| crystal | symmetry | system | functional | remark | result |
|---|---|---|---|---|---|
| tetragonal WSi2 | I4/mmm, No. 139 | indium impurity atoms dissolved, rich limits from the elemental reference phases or the onset of spontaneous vacancy formation, neglecting secondary compound phases | PBEsol on r2SCAN geometries | the same calculation in r2SCAN missed its lab check; may not be converged with the cell's size; this route is in doubt | equilibrium activation energy of diffusion by Si vacancies, from its most stable site (W-rich) 2.30 eV; equilibrium activation energy of diffusion by Si vacancies, from its most stable site (Si-rich) 2.97 eV |
| orthorhombic NiSi | Pnma, No. 62 | tin impurity atoms dissolved, rich limits from the elemental reference phases or the onset of spontaneous vacancy formation, neglecting secondary compound phases | PBEsol on r2SCAN geometries | the same calculation in r2SCAN missed its lab check; this route is in doubt | equilibrium activation energy of diffusion by Si vacancies, from its most stable site (Ni-rich) 2.16 eV; equilibrium activation energy of diffusion by Si vacancies, from its most stable site (Si-rich) 3.34 eV |